HSE06 gives an iron-for-magnesium substitution (Fe_Mg) in Ba2MgRuO6 (space group Fm-3m, cubic) (1 in every 4 substituted) (remark: not the ground state) an average DOS within approximately ±0.4 eV of the Fermi level of 0.027 states/eV per atom, a spin polarisation of the electronic states near the Fermi level of 96.26 %, a total spin moment per cell of 14 μB and a maximum local spin moment of 4.158 μB.
HSE06 gives Zr4AlN2 (space group Cmcm, orthorhombic) an average DOS within approximately ±0.4 eV of the Fermi level of 0.326 states/eV per atom.